Calculations on a t-HfO2 (112) slab in vacuum (P42/nmc, 10 cation layers) (hkl relative to a 3.6 Å × 3.6 Å × 5.2 Å cell, unpassivated) with PBEsol on r2SCAN+rVV10 geometries (remark: not checked against measurements; it may have no barrier to the lower form; only metastable) yield a surface energy per unit area (mean of both faces) of 1.62 J m⁻² and an E − E(bulk monoclinic P21/c) of 502.9 meV per cation.

Calculations on an unsupported 8-cation-layer Hf0.5Zr0.5O2 (201) slab cleaved from the antipolar Pbca phase (hkl relative to a 10.0 Å × 5.2 Å × 5.1 Å cell, alternating Hf and Zr cation planes, each surface covered with 6 H2O per 75 Å² cell) with PBEsol on r2SCAN+rVV10 geometries (remark: the same calculation in r2SCAN+rVV10 missed its lab check) yield a surface energy per unit area (mean of both faces, relative to the crystal and free H2O at 0 K) of -0.19 J m⁻² and an average adsorption energy E_ads per H2O molecule, referenced to the clean slab (negative if favourable) of -1.336 eV.

Calculations on the (20-21) surface of Co (P63/mmc) (unreconstructed, terrace ending in a close pair of planes, vicinal to (10-10), lowest-energy edge termination in PBEsol, whose least coordinated atom is Co with 8 neighbours) with LDA on rescaled PBEsol geometries (remark: not checked against measurements) yield a surface energy per unit area of 3.12 J m⁻². Experiment gives Co (Fm-3m) a mean surface energy of 2.282 J/m² (high temperature, near melting point).

With LDA on r2SCAN+rVV10 geometries, we obtain for a free-standing ZrO2 slab (parent phase: non-polar orthorhombic Pbcn, orientation: (100), cation layers: 6) (hkl in the 5.0 × 5.6 × 5.2 Å cell setting, 1 HF/29 Å² adsorbed on each face) (remark: not checked against measurements; the Pbcn crystal isn't quite a minimum) a surface energy per unit area (mean of both faces, relative to the crystal and free HF at 0 K) of 0.50 J m⁻² and an energy above the monoclinic bulk (space group P21/c), with HF referenced to the free molecule at 0 K of 348.6 meV per cation.